Calculated properties

formula	space group	theory	energy of mixing from SrGaAlTe4 and SrGaAlS4 in the P4/nbm structure [meV/atom]
SrGaAlTe2S2	Pnc2, orthorhombic	optB88-vdW	49.73